First-principles data

[rev-vdW-DF2] SiClF adsorbed on Si-terminated tetragonal MoSi2(112): shortest Si(adsorbate)–Si(surface) bond length = 2.29 Å, minimum adsorbate–surface Si–Mo distance = 2.51 Å, intra-adsorbate F–Si bond length = 1.62 Å, intra-adsorbate Si–Cl bond length = 2.09 Å
[rev-vdW-DF2] SiCl₂/C54-TiSi₂(001), clean surface, molecularly adsorbed at 0.64 per nm² (remark: the thin slab distorts; the surface is metastable, as it has a lower form; at best metastable, as a reacted form is lower in r2SCAN+rVV10): shortest bond length between adsorbate Si and surface Si = 2.25 Å
[rev-vdW-DF2] SiH₃SiH₂SiH₂* on NiSi(010) (Ni/Si termination, cell with b < a < c): shortest Si(adsorbate)–Si(surface) bond length = 2.39 Å, minimum adsorbate–surface Si–Ni distance = 2.34 Å, minimum adsorbate–surface H–Ni distance = 1.58 Å, d_max(Si-H) within the adsorbate = 1.71 Å, internal Si-Si bond length of the adsorbate = 2.36 Å
[rev-vdW-DF2] SiClI3 adsorbed on Si-terminated TiSi(210) (axes b < c < a) (remark: an adsorbate has partly split; some starts fell apart, so it may be short-lived): shortest Si(adsorbate)–Si(surface) bond length = 2.68 Å, minimum adsorbate–surface I–Ti distance = 2.73 Å, intra-adsorbate Cl–Si bond length = 2.12 Å, d_max(Si-I) within the adsorbate = 2.97 Å
[rev-vdW-DF2] SiHCH₃ adsorbed on the (101̄2) facet of NbSi₂ with Si as the terminating layer: shortest Si(adsorbate)–Si(surface) bond length = 2.51 Å, minimum adsorbate–surface Si–Nb distance = 2.57 Å, minimum adsorbate–surface H–Nb distance = 1.92 Å, intra-adsorbate C–H bond length = 1.10 Å, intra-adsorbate C–Si bond length = 1.88 Å, intra-adsorbate Si–H bond length = 1.73 Å